{"formula": "tetragonal PbSi", "sg": "I-4m2", "xc": "SCAN", "density of electronic states g(E) within roughly 0.2 eV on either side of the Fermi level [states/eV per atom]": 0.442, "mean magnitude of the group velocity on the Fermi surface [10⁵ m/s]": 12.37}
{"formula": "cubic Re₄TaTi", "sg": "F-43m", "case": "on the lattice of TiTaCr4", "xc": "WC", "density of electronic states g(E) within roughly 0.2 eV on either side of the Fermi level [states/eV per atom]": 0.888}